Computed values

With LDA, we obtain for wurtzite GaN with 16.7% In on the cation sublattice ((0001) monodomain film, in-plane biaxial strain -3%, a single quasi-random Ga₄₀In₈N₄₈ configuration) (remark: not checked against measurements) a C11 of 377 GPa, a C12 of 176 GPa, a C13 of 118 GPa, a C33 of 435 GPa and a C44 of 79 GPa. With r2SCAN, we obtain for polar orthorhombic Hf₀.₅Zr₀.₅O₂ with both Ge substitution (6.25% of cation sites) and uncompensated O-site vacancies (3.12% of O sites) (0 GPa, Hf₁₅Zr₁₅Ge₂O₆₂ quasirandom supercell, single configuration, single domain, 1-axis on the long axis, 3-axis on the polarization vector as defined from cubic fluorite) (remark: not checked against measurements) a C11 of 315 GPa, a C22 of 347 GPa, a C33 of 333 GPa, a C23 of 105 GPa, a C13 of 81 GPa and a C12 of 111 GPa. Calculations on wurtzite GaN co-doped with Mg (6.25% of cation sites) and Mo (2.08% of cation sites) (stress-free, Ga₄₄Mg₃MoN₄₈ SQS supercell, one configuration, monodomain) with r2SCAN (remark: not checked against measurements) yield a C11 of 339 GPa, a C12 of 128 GPa, a C13 of 94 GPa, a C33 of 359 GPa and a C44 of 91 GPa. With PBEsol, we obtain for wurtzite ZnO with 25% Ca on the cation sublattice (stress-free, Zn₃₆Ca₁₂O₄₈ SQS supercell, one configuration, monodomain) (remark: not checked against measurements) a C11 of 168 GPa, a C12 of 109 GPa, a C13 of 98 GPa, a C33 of 134 GPa and a C44 of 33 GPa. With LDA, we obtain for wurtzite ZnO with Cd on 25% of the cation sites ((0001) film at +3% biaxial strain, one quasi-random Zn36Cd12O48 cell, single domain) (remark: not checked against measurements; the gap is narrow, which makes responses unsure) a C11 of 191 GPa, a C12 of 118 GPa, a C13 of 108 GPa, a C33 of 142 GPa and a C44 of 36 GPa. With PBEsol, we obtain for Pca2₁ ZrO₂ ((001) film, -2% biaxial strain, single domain, axis 1 = long axis, axis 3 ∥ P (fluorite reference)) (remark: not checked against measurements) a C11 of 435 GPa, a C22 of 382 GPa, a C33 of 395 GPa, a C23 of 146 GPa, a C13 of 139 GPa and a C12 of 196 GPa. With HSE06, we obtain for wurtzite Al₀.₇₅Sc₀.₂₅N with 12.5% La on the cation sublattice (stress-free, Al₃₀Sc₁₂La₆N₄₈ SQS supercell, one configuration, monodomain) (remark: not checked against measurements) a C11 of 243 GPa, a C12 of 130 GPa, a C13 of 116 GPa, a C33 of 217 GPa and a C44 of 79 GPa. Calculations on polar orthorhombic (Pca21) HfO₂ with Sr on 6.25% of the cation sites and compensating vacancies on 3.12% of the O sites, with the dopants filling adjacent cation planes in turn, normal to the polar phase's b axis (no applied stress, Hf₃₀Sr₂O₆₂ model cell, single-domain crystal, axis convention: 1 the longest axis, 3 parallel to P on the fluorite-referenced branch) with r2SCAN+rVV10 (remark: not checked against measurements) yield a C11 of 343 GPa, a C22 of 365 GPa, a C33 of 383 GPa, a C23 of 126 GPa, a C13 of 105 GPa and a C12 of 133 GPa. Calculations on wurtzite Ga₀.₇₅Sc₀.₂₅N with 50% Al on the cation sublattice (stress-free, Al₂₄Sc₁₂Ga₁₂N₄₈ SQS supercell, one configuration, monodomain) with r2SCAN (remark: not checked against measurements) yield a C11 of 320 GPa, a C12 of 144 GPa, a C13 of 123 GPa, a C33 of 260 GPa and a C44 of 96 GPa. Calculations on Pca21-phase ZrO₂ doped with 6.25% La and 3.12% Ce (cation-site basis) and containing 1.56% compensating O vacancies (O-site basis) (0 GPa, Zr₂₉La₂CeO₆₃ quasirandom supercell, single configuration, single domain, 1-axis on the long axis, 3-axis on the polarization vector as defined from cubic fluorite) with r2SCAN (remark: not checked against measurements) yield a C11 of 314 GPa, a C22 of 353 GPa, a C33 of 359 GPa, a C23 of 123 GPa, a C13 of 102 GPa and a C12 of 123 GPa. With r2SCAN+rVV10, we obtain for wurtzite AlN co-doped with Zn (8.33% of cation sites) and Hf (8.33% of cation sites) ((0001) monodomain film, in-plane biaxial strain 0%, a single quasi-random Al₄₀Zn₄Hf₄N₄₈ configuration) (remark: not checked against measurements) a C11 of 363 GPa, a C12 of 144 GPa, a C13 of 117 GPa, a C33 of 323 GPa and a C44 of 107 GPa. With PBEsol, we obtain for wurtzite GaN co-doped with Mg (16.7% of cation sites) and Si (16.7% of cation sites) ((0001) monodomain film, in-plane biaxial strain +2%, a single quasi-random Ga₃₂Mg₈Si₈N₄₈ configuration) (remark: not checked against measurements) a C11 of 288 GPa, a C12 of 95 GPa, a C13 of 89 GPa, a C33 of 300 GPa and a C44 of 92 GPa.